DFT results

Au8Zn2Sn (space group C2/m), (100) surface, 14.1 Å film by vdW-DF-cx (remark: doubtful: it includes the strain energy of another functional's geometry) → specific surface energy 1.74 J/m2
(110)-oriented NbLuO₄ surface (space group C2/m, no. 12), 11.3 Å thick by DFT (PBEsol) → specific surface energy 0.64 J/m2
(100)-oriented Hg₅SeTe₄ surface (space group I4̄, no. 82), 10.2 Å thick by DFT-LDA (remark: doubtful: it includes the strain energy of another functional's geometry) → specific surface energy 0.38 J/m2
(110)-oriented AgFeSc₂ surface (space group P4/mmm, no. 123), 6.6 Å thick by DFT (PBEsol) (remark: doubtful) → specific surface energy 1.64 J/m2
(110)-oriented Sn₄AuPd₂ surface (space group C2/m, no. 12), 7.5 Å thick by SG4 (remark: doubtful: it includes the strain energy of another functional's geometry) → specific surface energy 0.76 J/m2
(010)-oriented RuSr₃C₄ surface (space group C2/m, no. 12), 7.5 Å thick by r2SCAN meta-GGA → specific surface energy 1.09 J/m2
(0001)-oriented Al₃Mo₂V₂ surface (space group R3̄m, no. 166), 12.3 Å thick by DFT (PBEsol) → specific surface energy 2.17 J/m2
(110)-oriented Ir₄RuY₅ surface (space group P4/mmm, no. 123), 7.2 Å thick by HSE12s (remark: doubtful: it includes the strain energy of another functional's geometry) → specific surface energy 1.64 J/m2
(001)-oriented InPdCa₄ surface (space group C2/c, no. 15), 8.4 Å thick by rev-vdW-DF2 (remark: doubtful: it includes the strain energy of another functional's geometry) → specific surface energy 0.74 J/m2
(100)-oriented Pt₂LaMg₂ surface (space group I4/mmm, no. 139), 6.1 Å thick by N12 (remark: doubtful: it includes the strain energy of another functional's geometry) → specific surface energy 1.17 J/m2
(010)-oriented CuTi₄Si₄ surface (space group C2/m, no. 12), 3.6 Å thick by HSE06 hybrid DFT (remark: doubtful: it includes the strain energy of another functional's geometry) → specific surface energy 2.44 J/m2
Tl2ReCl2Br4 (space group C2/m), (110) surface, 11.5 Å film by DFT (PBEsol) (remark: not the ground state) → specific surface energy 0.05 J/m2
Mg5ZnO6 (space group P-4m2), (110) surface, 11.9 Å film by SevenNet-0 (machine-learned potential) → specific surface energy 0.94 J/m2
In5Te2SeS2 (space group R-3m), (11-20) surface, 4.1 Å film by DFT (PBEsol) → specific surface energy 0.23 J/m2
Zr3Mn3Ge2Si (space group P-62m), (10-10) surface, 22.7 Å film by HSEsol (remark: doubtful: it includes the strain energy of another functional's geometry) → specific surface energy 2.46 J/m2
(001)-oriented Rh₈Nb surface (space group I4/mmm, no. 139), 5.7 Å thick by HSE06 hybrid DFT (remark: doubtful: it includes the strain energy of another functional's geometry) → specific surface energy 2.84 J/m2